Calculations on a neutral missing nickel atom in trilayer nickelate La438 (Wyckoff position 4e at (0, 0, 0.12), Ni-rich limit) with r2SCAN+U yield a formation energy E_f of -0.06 eV.

With r2SCAN meta-GGA, we obtain for a neutral missing yttrium atom in tetragonal yttrium dicarbide (Y-rich regime) a formation energy E_f of 4.50 eV.

Calculations on a neutral missing iridium atom in IrNb3 [Pm-3n, No. 223] (Ir-rich regime) with r2SCAN meta-GGA yield a formation energy E_f of 5.47 eV.

Calculations on a neutral missing silver atom in Ag2Al2S3Se [C2, No. 5] (Ag-rich regime) with r2SCAN meta-GGA yield a formation energy E_f of 1.22 eV.

With r2SCAN+U, we obtain for a neutral missing oxygen atom in iron phosphate-II (8f site at (0, 0.24, 0.05), O-rich conditions) a formation energy E_f of 4.51 eV.

Calculations on a neutral V vacancy in (VO)2P2O7 [Pbcn] (V-rich) with r2SCAN+U yield a formation energy E_f of 10.04 eV.

Calculations on a neutral missing copper atom in famatinite-type AsCu3Se4 (Wyckoff position 2a at (0, 0, 0), Cu-rich limit) with r2SCAN meta-GGA yield a formation energy E_f of 0.42 eV.

Calculations on a neutral La vacancy in LaNiBN [P4/nmm] (La-rich) with r2SCAN meta-GGA yield a formation energy E_f of 3.83 eV.

Calculations on a neutral missing iridium atom in IrO4Ru [I4_1md, No. 109] (Ir-rich regime) with r2SCAN meta-GGA yield a formation energy E_f of 3.76 eV.

Calculations on a neutral missing lithium atom in LiRb2S4V [Fddd, No. 70] (Li-rich regime) with r2SCAN+rVV10 yield a formation energy E_f of 3.72 eV.

Calculations on a neutral H vacancy in C20H24CuN18O8 [P-1] (site 2i at 0.43 0.81 0.41, H-rich) with r2SCAN+rVV10 yield a formation energy E_f of 1.73 eV.

Calculations on a neutral missing fluorine atom in AlCa2F7 [Pnma, No. 62] (Wyckoff position 4c at (0.1, 0.25, 0.63), F-rich limit) with r2SCAN meta-GGA yield a formation energy E_f of 6.98 eV.

Calculations on a neutral missing oxygen atom in Gd2O5Re [P4/n, No. 85] (Wyckoff position 2a at (0.25, 0.75, 0), O-rich limit) with r2SCAN meta-GGA yield a formation energy E_f of 4.87 eV.

Calculations on a neutral missing titanium atom in Ba2LaO9Ti3 [Cmmm, No. 65] (under Ti-rich conditions, 4j site with fractional coordinates 0, 0.17, 0.5) with r2SCAN+U yield a formation energy E_f of 3.38 eV.

Calculations on a neutral missing gallium atom in 3C-gallium phosphide (Ga-rich regime) with r2SCAN meta-GGA yield a formation energy E_f of 4.83 eV.

With r2SCAN+U, we obtain for a neutral missing oxygen atom in CrErO4 [I4_122, No. 98] (O-rich regime) a formation energy E_f of 3.95 eV.

With r2SCAN meta-GGA, we obtain for a neutral missing oxygen atom in eulytine (bismuth orthosilicate) (O-rich regime) a formation energy E_f of 4.96 eV.

Calculations on a neutral missing silicon atom in D03 triiron silicide (Si-rich regime) with r2SCAN meta-GGA (remark: ends as Fe on Si's site beside a vacancy of Fe) yield a formation energy E_f of 2.06 eV.

Calculations on a neutral missing beryllium atom in Be13Tm [Fm-3c, No. 226] (8b lattice site, (x, y, z) = (0, 0, 0), Be-rich chemical potential limit) with r2SCAN meta-GGA yield a formation energy E_f of 0.89 eV.

With r2SCAN meta-GGA, we obtain for a neutral missing arsenic atom in As3Ba2Mo3 [P-6m2, No. 187] (under As-rich conditions, 3j site with fractional coordinates 0.49, 0.51, 0) a formation energy E_f of 3.40 eV.

Calculations on a neutral O vacancy in Lu2BiO2 [I4/mmm] (O-rich) with r2SCAN meta-GGA yield a formation energy E_f of 6.57 eV.

With r2SCAN+U, we obtain for a neutral N vacancy in Ni(NO3)3 [Ima2] (site 4b at 0.25 0.0 0.0, N-rich) a formation energy E_f of 1.80 eV.

Calculations on a neutral missing nickel atom in Ni3Si5Y2 [Ibam, No. 72] (Wyckoff position 4a at (0, 0, 0.25), Ni-rich limit) with r2SCAN meta-GGA yield a formation energy E_f of 2.09 eV.

Calculations on a neutral missing copper atom in chalcopyrite copper indium sulfide [I-42d, No. 122] (Cu-rich regime) with r2SCAN meta-GGA yield a formation energy E_f of 0.67 eV.